{"formula": "the reaction Al(CH3CH(CH2)CH3)2(MeCp)* → Al(CH3CH(CH2)CH3)(MeCp)* + CH3CH(CH2)CH3* on Al-terminated D023-ZrAl3(110)", "xc": "rev-vdW-DF2", "remark": "this method missed its lab check", "forward activation barrier from the adsorbed reactant [eV]": 0.06, "transition-state energy relative to the gas-phase reactant [eV]": -1.29}
{"formula": "TiN(111) slab", "sg": "Fm-3m", "case": "17.1 Å thick slab, stepped cut, 5.98 × 5.98 Å surface cell, γ = 60°, Ti atom 1.03 Å below the topmost atom on one of the two faces", "xc": "r2SCAN", "remark": "r2SCAN probably overstates the clean faces' magnetism", "net Bader charge [e]": 1.82, "minimum Ti-N distance [angstrom]": 1.929}
{"formula": "ZnGaInO4", "sg": "P2/m", "case": "substitutional W impurity at the Ga site (W_Ga), Ga and Zn ordered in rows, charge +2, spin 1/2, about Cs symmetry, nucleus: In with 6 O at 2.12 to 2.29 Å, 3.69 Å from the atom with the most spin, mean of 2 alike", "xc": "r²SCAN on HSE06 geometries", "remark": "sensitive to the k-mesh; the isotropic part lacks core polarization", "A_iso(¹¹⁵In) [MHz]": 63.5, "b(¹¹⁵In) (A∥ = a + 2b) [MHz]": 1.66}
{"formula": "diamond(111)-H, every outermost C atom singly capped by H", "case": "Hf atom (in Cl3Hf; bonded to 3 Cl, and to C of the surface) of the adsorbed product of the step C-H* + HfCl4 → C-HfCl3* + HCl, coverage 1.14 × 10¹⁴ cm⁻²", "xc": "r²SCAN ΔSCF on r²SCAN+rVV10 geometries", "remark": "not checked against measurements; the product may have lower forms; less sure, as electrons probably drifted into a level that the hole pulls down; less sure for a transition metal in a compound", "ΔE_B(Hf 4f7/2) relative to Hf bound to 4 Cl in HfCl4(g) [eV]": -2.75, "final-state contribution to the Hf 4f7/2 core-level shift relative to Hf bonded to 4 Cl in gas-phase HfCl4 [eV]": -1.77}
{"formula": "single carbon atom on the (211) face of molybdenum", "xc": "PBEsol", "remark": "not checked against measurements", "energy of adsorption from the free atom (negative for stable adsorption) [eV]": -8.107}
{"formula": "bare (0001)-oriented cobalt surface", "case": "ordered monolayer of the thiol C12H26S (R-SH → RS* + ½ H2, R = dodecyl), areal density 3.81 nm⁻², 1-molecule supercell", "xc": "BEEF-vdW on rev-vdW-DF2 geometries", "remark": "not checked against measurements; uncertain by about 0.2 μB", "adsorption-induced change in the spin magnetic moment of the ferromagnetic slab [μB per molecule]": -0.4}
{"formula": "Pd(111)/Al0.67Sc0.33N(0001)/Pt(111) capacitor, listed top to bottom, with wurtzite Al0.67Sc0.33N, short-circuited", "case": "8 cation planes thick, ordered alloy with zigzag chains of the rarer cation, fcc Pt and fcc Pd strained to fit the film, abrupt single-domain model, polarized away from the top interface, at the interface that the polarization points away from", "xc": "r²SCAN+rVV10", "remark": "not checked against measurements", "areal density of contacts between nitrogen in the film and palladium in the electrode [per nm²]": 10.9, "d_min(N_film–Pd_electrode) [angstrom]": 2.07, "mean separation of film N and electrode Pd atoms in contact across the interface [angstrom]": 2.11, "areal density of contacts between scandium in the film and palladium in the electrode [per nm²]": 14.5, "d_min(Sc_film–Pd_electrode) [angstrom]": 2.65, "mean separation of film Sc and electrode Pd atoms in contact across the interface [angstrom]": 3.34}
{"formula": "out-diffusion of F at the tetragonal MoSi2(112) surface with Si termination", "case": "least strongly bound atom of the F adlayer (9.7 nm⁻², 8 per cell), from its lowest-energy site within 2.15 Å below the surface to its lowest-energy adsorption site, other adatoms remaining on the surface", "xc": "rev-vdW-DF2", "remark": "not checked against measurements; a whole plane shifted sideways, so it may depend on the slab's size; a lower route may have been missed", "overall energy barrier without zero-point correction [eV]": 0.64}
{"formula": "reaction HfH(cyclo[CCHCHCHCH])(NH)* → HfH(NH)* + cyclo[CCHCHCHCH]* on Hf/N-terminated HfN(100)", "xc": "harmonic transition-state theory on RPBE//rev-vdW-DF2", "remark": "a much lower path may exist", "log10(k_1/s⁻¹), forward step, T = 200 °C": -13.0, "log10(k_1/s⁻¹), forward step, T = 300 °C": -8.4, "log10(k_1/s⁻¹), forward step, T = 400 °C": -5.2, "log10 of the reverse rate constant in s⁻¹ at 300 °C, per site at unit coverages": 6.2}
{"formula": "OH on the (211) surface of iridium precovered with 14.6 fluorine atoms per nm²", "case": "supercell area of 1.09 nm²", "xc": "RPBE//rev-vdW-DF2", "remark": "the same calculation in rev-vdW-DF2 missed its lab check on clean surfaces; the layer rearranges into a higher form than its reference, and a lower one may exist; the layer has a lower arrangement that the search missed", "formation energy w.r.t. H2O(g) + H2(g) [eV]": 1.06, "change in adsorbate binding energy from the clean surface (positive = weakened, negative = strengthened) [eV]": 1.36}
{"formula": "formation of Al(CH2)(CH3)Cl and OH from Al(CH3)2Cl and a free O atom via gas-phase abstraction", "xc": "ωB97M-V//ωB97X-D3(BJ)", "remark": "this method missed its lab check on activation energies; the saddle lies below the separated products", "activation enthalpy at 298 K relative to the separated reactants on the triplet surface [kJ mol⁻¹]": -100.8}
{"formula": "gaseous Sr(C5Me5)2", "case": "name: bis(pentamethylcyclopentadienyl)strontium", "xc": "G0W0@ωB97X-D3(BJ)//ωB97X-D3(BJ)", "remark": "not checked against measurements", "binding energy of occupied level 20 counted down from the HOMO, degenerate levels counted once [eV]": 23.7, "binding energy of occupied level 21 counted down from the HOMO, degenerate levels counted once [eV]": 26.0}
{"formula": "corundum (Al2O3)", "case": "substitutional Co impurity at the Al site (Co_Al), charge +1, spin 1/2, about C3 symmetry, nucleus: Al with 6 O at 1.84 to 1.98 Å, 2.8 Å from the atom with the most spin, mean of 3 alike", "xc": "DD-PBE0 on HSE06 geometries", "remark": "the sign means little, as η is near 1", "quadrupole coupling constant C_Q(²⁷Al) [MHz]": -1.93}
{"formula": "transition state of the gas-phase ligand exchange Rh(C2H4)2(acac) + AlCl3 → Rh(C2H4)2Cl + Al(acac)Cl2", "case": "singlet path, step 2 of 2; acac: acetylacetonate", "xc": "ωB97X-D3(BJ)", "modulus of the imaginary frequency ω‡ [1/cm]": 29, "Hirshfeld charge of the first reactant fragment [e]": 0.32}
{"formula": "heavily zinc-doped SiGe (F-43m, 1.5×10²¹ dopant atoms/cm³ on 6.25% of the germanium sites)", "case": "chemically ordered alloy, periodic neutral impurities, r2SCAN lattice of the undoped host, spin-orbit coupling neglected", "xc": "HSE06 on r²SCAN geometries", "remark": "not checked against measurements", "root-mean-square matrix element for hole scattering by dopants, multiplied by the cell volume, at wavevector transfer 0.80 Å⁻¹ and 0.36 eV from the band edge [eV Å³]": 180}
{"formula": "a-In–Ga–Zn–O with cation ratio In:Ga:Zn = 1:1:2", "case": "O atom (bonded to 2 In and 2 Zn; 3.69 Å from the defect) at an O vacancy holding two H (charge +2; as one H on metal and a hydroxyl; the missing O was bonded to 1 In, 1 Ga and 2 Zn; nearest metals Zn at 2.0 Å, Zn at 2.0 Å, In at 2.2 Å, Ga at 2.4 Å and Zn at 3.4 Å)", "xc": "r2SCAN", "remark": "such values missed their lab check; a learned potential made the glass", "C_Q(¹⁷O) [MHz]": -4.07, "EFG asymmetry parameter η": 0.25}
{"formula": "amorphous ternary oxide containing indium and gallium in a mole ratio of 1 to 2", "case": "O atom (bonded to 2 In and 2 Ga; 3.04 Å from the defect) at an O vacancy (charge 0; the missing O was bonded to 1 In and 2 Ga; nearest metals Ga at 1.5 Å, In at 1.5 Å, Ga at 2.5 Å, Ga at 3.3 Å and In at 3.4 Å)", "xc": "LAK on r²SCAN geometries", "remark": "such values missed their lab check; a learned potential made the glass", "C_Q(¹⁷O) [MHz]": -1.42}
{"formula": "ligand-exchange pathway from InHF2 + SiH4 to InH2F + SiH3F in the gas phase", "xc": "transition-state theory with Eckart tunneling on r²SCAN-D4//ωB97X-D3(BJ)", "remark": "not checked against measurements; overstated, as the saddle lies below the reactants", "log10(k_∞/cm³ molecule⁻¹ s⁻¹) at 100 °C": -12.8, "log10(k_∞/cm³ molecule⁻¹ s⁻¹) at 200 °C": -12.8, "log10(k_∞/cm³ molecule⁻¹ s⁻¹) at 300 °C": -12.8, "log10(k_∞/cm³ molecule⁻¹ s⁻¹) at 400 °C": -12.8}
{"formula": "amorphous ternary oxide containing indium and gallium in a mole ratio of 2 to 1", "case": "O atom (neighbours Ga at 1.98 Å (which has 5 O), In at 2.08 Å (5 O), In at 2.16 Å (6 O)), quenched, defect-free, sample ID 4, 1 eV broadening applied, energy calibrant: measured ZnO peak", "xc": "r²SCAN with a full core hole", "remark": "not checked against measurements; a learned potential made the glass", "X-ray absorption cross-section σ at O K-edge peak 1 of 2 [Mb]": 1.01, "O K-edge XANES peak height (absolute cross section, 2nd of 2 peaks) [Mb]": 0.90}
{"formula": "a-In–Ga–Zn–O with cation ratio In:Ga:Zn = 5:1:3", "case": "O atom (bonded to 2 In and 2 Zn; 3.09 Å from the defect) at interstitial H (charge -1; as a hydroxyl; nearest metals In at 2.3 Å, Zn at 2.5 Å, In at 2.5 Å, In at 2.7 Å and Zn at 3.0 Å)", "xc": "r2SCAN", "remark": "such values missed their lab check; a learned potential made the glass; metals trap two of the electrons, and in HSE06 such forms are almost never as stable as charge +1; includes a lasting rearrangement of the glass", "C_Q(¹⁷O) [MHz]": -1.25, "EFG asymmetry parameter η": 0.41}
{"formula": "bare monoclinic HfO2(-111)", "case": "F atom (bonded to Cl, and to Hf of the surface; F-Cl 1.93 Å, F-surface Hf 2.20 Å) of intact adsorbed ClF3, coverage 0.76 per nm²", "xc": "r²SCAN ΔSCF on r²SCAN+rVV10 geometries", "remark": "its lab check passed, but had no case like this; at best metastable, as a reacted form is lower; less sure, as electrons probably drifted into a level that the hole pulls down", "BE(F 1s) relative to E_vac of the surface prior to adsorption (single-line experimental calibration) [eV]": 689.95}
{"formula": "alpha-AlF3", "sg": "R-3c", "case": "S on F's site", "xc": "DD-RSH-CAM", "remark": "this method missed its lab check", "lower limit of the stable charge states [e]": -1}
{"formula": "thermal ALD of Mo5Si3 on Si-terminated Mo5Si3(110) from Mo(C6H6)2, then SiH4", "case": "doses: 10 Pa for 2 s then 100 Pa for 10 s, with 5 s purges", "xc": "a mean-field microkinetic model on optB88-vdW//rev-vdW-DF2 (worse than guessing on published processes)", "remark": "this model missed its lab check; the model has no sink for the precursor's carbon, so any that stays limits growth; no growth of Mo5Si3; that may be false, as this functional puts deposition too far uphill; the lack of growth may be false, as a ligand can't leave in the model", "net Mo loading per cycle at T = 100 °C [atoms/nm²]": 0.00, "net Si loading per cycle at T = 100 °C [atoms/nm²]": 0.00}
{"formula": "ordered In0.25Al0.75P", "sg": "P-43m", "case": "substitutional B impurity at the P site (B_P), alloy with an ordered atomic arrangement", "xc": "DD-RSH-CAM", "remark": "a charge may not be stable", "(+/4+) thermodynamic transition level above the valence band edge [eV]": 0.06, "(+/4+) thermodynamic transition level below the conduction band edge [eV]": 2.49}
{"formula": "Ag", "sg": "Fm-3m", "case": "substitutional Li dopant (Li_Ag)", "xc": "r2SCAN", "QTAIM atomic charge q(Li) [e]": 0.87, "Li magnetic moment [Bohr magnetons]": 0, "minimum Li-Ag distance [angstrom]": 2.88}
{"formula": "clean m-ZrO2(-111)", "case": "C atom (bonded to 3 H and C; one of 3 alike) of intact adsorbed dicobalt hexacarbonyl tert-butylacetylene, coverage 0.75 × 10¹⁴ cm⁻²", "xc": "PBEsol ΔSCF on r²SCAN+rVV10 geometries", "remark": "its lab check passed, but had no case like this; at best metastable, as a reacted form is lower", "BE(C 1s) relative to E_vac of the surface prior to adsorption (single-line experimental calibration) [eV]": 289.34}
{"formula": "a-In–Ga–Zn–O with cation ratio In:Ga:Zn = 2:1:1", "case": "In atom (neighbours O at 2.05, 2.12, 2.12 and 2.14 Å; nearest metal Ga at 2.97 Å; 1.92 Å from the defect) at an O vacancy with one H 3.2 Å away (charge 0; as H on metal; the missing O was bonded to 2 Ga and 1 Zn; the metals nearest to the vacant site are Ga at 1.8 Å, In at 1.9 Å, Zn at 1.9 Å, Ga at 3.2 Å and Ga at 3.3 Å)", "xc": "r2SCAN", "remark": "a learned potential made the glass; this form is never the stable one in HSE06", "N_s↑ − N_s↓ in the atom's PAW sphere [electrons]": 0.024, "n_p↑ − n_p↓ within the atomic PAW sphere [electrons]": 0.034, "net spin of d character in the atom's projector augmented-wave sphere [electrons]": 0.016}
{"formula": "GaAs", "case": "substitutional Mn impurity at the Ga site (Mn_Ga), charge -1, spin 5/2, about Td symmetry, nucleus: Ga with 4 As at 2.45 to 2.46 Å, 6.93 Å from the atom with the most spin, mean of 12 alike", "xc": "HSE06", "atomic spin population (Voronoi partitioning) [electrons]": 0.000}
{"formula": "the reaction SiH3N(CH3)2* → N(CH3)2* + SiH3* on Ni-terminated δ-Ni2Si(100) (axes b < a < c) precovered with 5.7 CO per nm²", "case": "1.05 nm² cell", "xc": "r²SCAN+rVV10//rev-vdW-DF2", "remark": "the same calculation in rev-vdW-DF2 missed its lab check on clean surfaces' barriers; the layer rearranges into a higher form than its reference, and a lower one may exist; an adsorbed state may be short-lived; it may split as it lands; only an estimate, as no saddle converged", "forward activation barrier from the adsorbed reactant [eV]": 0.81}
{"formula": "3C-SiC (F-43m) at a substitutional O doping level of 7.6×10²⁰/cm³ (1.56% of Si sites)", "case": "ordered neutral dopants, lattice constants fixed at pristine r2SCAN values, dopant site symmetry mm2, SOC neglected", "xc": "LAK on r²SCAN geometries", "remark": "not checked against measurements; one dopant per cell can't show mixed charge states", "number of free carriers each dopant contributes to the host bands": 0.00}
{"formula": "RuSi", "sg": "Pm-3m", "case": "substitutional Sc impurity at the Ru site (Sc_Ru), Δμ_i ≤ 0 and vacancy E_f ≥ 0 as the only bounds on the rich limits, no limits from other compounds", "xc": "optB86b-vdW on r²SCAN geometries", "remark": "not checked against measurements; may not be converged with the cell's size", "dissolution energy of Sc from bulk Sc (Ru-rich) [eV]": 1.06, "dissolution energy of Sc from bulk Sc (Si-rich) [eV]": 0.46}
{"formula": "amorphous In-Zn oxide (In:Zn = 1:2)", "case": "O atom (bonded to 1 In and 3 Zn; 2.74 Å from the defect) at interstitial H (charge -1; as H on metal; nearest metals Zn at 1.6 Å, Zn at 1.9 Å, In at 2.2 Å, Zn at 3.0 Å and In at 3.4 Å)", "xc": "HSE06 on r²SCAN geometries", "remark": "such values missed their lab check; a learned potential made the glass; usually not the lowest form at this charge", "C_Q(¹⁷O) [MHz]": 3.36}